Calculated properties

Task: estimate the r²SCAN+rVV10 result for the barium hafnium arsenide Ba4HfAs4 in P4_2/nmc, tetragonal (for T = 300 K).
Answer: lattice thermal conductivity along the a axis within a single 100 nm grain 0.91 W m-1 K-1, lattice thermal conductivity along the b axis within a single 100 nm grain 0.91 W m-1 K-1 and grain-interior phonon thermal conductivity parallel to c at 100 nm grain size 0.88 W m-1 K-1